Computed values

formula	symmetry	functional	result
SbO(AsO4)	C2/c	G0W0@r2SCAN	calculated band gap by G0W0 4.96 eV
SiC: 4H-SiC with 3 C and 1 O added, and 2 Si removed, structure a9df2a	-	PBEsol	energy from the start -6.21 eV
Na3Si5B3O16	P6_3	PBEsol	volume 11.1 Å³/atom
ScGeAsO6	P312	r2SCAN	volume 10.3 Å³/atom